With r2SCAN, from the Fermi surface, we obtain for CsCu4P2 (space group Cmmm) a mean plasma frequency of 4.07 eV. With r2SCAN+rVV10, we obtain for cadmium cyanamide (space group R-3m) an E_hull (compound itself excluded from the hull) of -27 meV per atom. Calculations on MgSeS (space group P213) with HSE06 yield a calculated Eg of 3.01 eV. Calculations on MgCd2TeO6 (space group R3) with HSE06 yield a formation energy per atom of -1.48 eV atom⁻¹.